- Ag₂CuNiF₆ in P2₁/c: DFT-HSE06 sizes of the largest moments within atomic spheres (Ni) 1.74 μB, sizes of the largest moments within atomic spheres (Cu) 0.82 μB
- Sc₆C₂SeS₃ in C2/m: DFT-r2SCAN permittivity at 633 nm (ε1) 7.4, permittivity at 633 nm (ε2) 2.8
- BaSrAgGe3 in Fmmm: DFT-r2SCAN field gradient Vzz (Ba) 2.89 ×10²¹ V/m², field gradient's asymmetry (Ba) 0.18, quadrupole coupling size (Ba) 16.5 MHz, highest NQR line (Ba) 8.28 MHz, field gradient Vzz (Sr) 0.65 ×10²¹ V/m², field gradient's asymmetry (Sr) 0.38
- Cs₃Rb₂PuF₉ in P3̄m1: r2SCAN+U field gradient Vzz (Rb) -0.033 ×10²¹ V/m², field gradient's asymmetry (Rb) 0.00, quadrupole coupling size (Rb) 0.107 MHz, highest NQR line (Rb) 0.053 MHz
- TiNi₉Si₂ in P4/mmm: DFT-r2SCAN plasma frequency 2.13 eV, rms Fermi velocity 2.06 ×10⁵ m/s, resistivity times mean free path 26.3 ×10⁻¹⁶ Ω m², lowest plasma frequency 2.09 eV, highest plasma frequency 2.15 eV, resistivity times mean free path along best axis 26.2 ×10⁻¹⁶ Ω m²
- SrBiO(BO₃) in P2₁/c: r2SCAN shifted to the HSE06 gap with spin–orbit coupling refractive index at 589 nm (along b) 1.99, refractive index at 589 nm (perpendicular to the bc plane) 2.01, refractive index at 589 nm (along c) 2.09
- Zr₃ZnAl in Cmcm: DFT-r2SCAN resistivity times mean free path along worst axis 62.1 ×10⁻¹⁶ Ω m²
- NiPd₁₄Cu in Amm2: DFT-r2SCAN mean Bader basin volume (Ni) 11.3 Å³, mean Bader basin volume (Pd) 15.1 Å³, mean Bader basin volume (Cu) 11.4 Å³
- YAl₃Ge₃ in R3̄: DFT-r2SCAN shear modulus 43.8 GPa, Young's modulus 108 GPa, Poisson ratio 0.23, density 4.20 g/cm³, hydrostatic bulk modulus 66.0 GPa, universal anisotropy index 0.24
- InSe₃ in P1: r2SCAN+rVV10 elastic constant (C45) 0.0 GPa, elastic constant (C46) -0.2 GPa, elastic constant (C56) 0.9 GPa
- LiAsI4 in C2/c: r2SCAN+rVV10 mean Bader charge (Li) 0.90 e, mean Bader charge (As) 0.65 e, mean Bader charge (I) -0.39 e
- Sr₂YRuO₆ in P2₁/c: DFT-r2SCAN field gradient Vzz (Sr) -4.33 ×10²¹ V/m², field gradient's asymmetry (Sr) 0.46, quadrupole coupling size (Sr) 31.9 MHz, highest NQR line (Sr) 5.23 MHz, field gradient Vzz (Y) 0.93 ×10²¹ V/m², field gradient's asymmetry (Y) 0.52
- NaRaBS₃ in C2/m: DFT-r2SCAN calculated least direct gap 2.98 eV, calculated band gap with spin-orbit coupling 2.76 eV
- TiO(IO3)2 in Cmc21: r2SCAN+rVV10 nearest neighbours (Ti–O) 1.77 Å, nearest neighbours (I–O) 1.79 Å
- HfZr₂Sn₄Sb₂ in C2: DFT-r2SCAN electrons per atom (filled shells, Sn 5p) 2.6, band centre from the Fermi level (filled shells, Sn 5p) -3.47 eV, electrons per atom (filled shells, Sb 5s) 1.6, band centre from the Fermi level (filled shells, Sb 5s) -9.82 eV, electrons per atom (filled shells, Sb 5p) 3.3, band centre from the Fermi level (filled shells, Sb 5p) -3.74 eV
- ScNi₂RhB in P4/mmm: DFT-r2SCAN magnetic moment 0.0 μB/atom